Computed values

Compound  Space group  Case  Functional  Result
Bi4S3Te3  -  two-dimensional structure, +1.6% biaxial strain in its plane  MACE-MPA-0 (machine-learned potential)  strain energy Es 3.336 meV atom⁻¹; average in-plane stress (tensile positive) 1.046 N/m
C  R-3m  -3% biaxial strain in the (0001) plane  DFT (LDA)  strain energy Es 69.86 meV atom⁻¹; average of the two in-plane principal stresses (tension taken as positive) -43.99 GPa